With r2SCAN ΔSCF on r2SCAN+rVV10 geometries, we obtain for a surface Ru atom (bonded to 9 Ru, and to N and Al of the adsorbate; 0.1 Å above the adsorbate-free surface's top heavy atom; one of 3 alike) beside intact adsorbed Al(NMe2)3 on uncovered (0001) face of ruthenium (adsorbate coverage of 0.99 per nm²) (remark: its lab check passed, but had no case like this) an EB(Ru 3d5/2) (EF = 0, calibrated to one experimental line) of 279.79 eV, a Ru 3d5/2 core-level shift with respect to the substrate line of -0.21 eV, an initial-state Ru 3d5/2 chemical shift referenced to the substrate signal of -0.21 eV and a final-state term of ΔEB(Ru 3d5/2) relative to the substrate peak of 0.00 eV.